First-principles data

Calculations on delafossite-type copper tantalum nitride (-0.8% biaxial strain in the (10-10) plane) with GLLB-SC (remark: doubtful) yield a conduction-band effective mass of 0.48 mₑ.
Calculations on orthorhombic Gd₂TiN₃ in Immm (+2% biaxial strain in the (100) plane, other dimensions held) with DFT (PBEsol) yield an electronic density of states near the Fermi level (within about 0.2 eV) of 0.304 states/eV per atom, a spin polarisation near the Fermi level of -29.24 %, a max. atomic spin moment ms of 6.765 μB, an E_strain of 13.59 meV/atom and a mean in-plane stress σ∥ (positive = tensile) of 8.362 GPa.
With r2SCAN meta-GGA, we obtain for Ba2SnPbO6 in P4/mmm (remark: doubtful: it includes the strain energy of another functional's geometry) an enthalpy of formation of -2.2 eV atom⁻¹.
Calculations on monoclinic TiPtP₂Cl₂ in P2/m with DFT (PBE) yield a computed electronic band gap of 0.0 eV.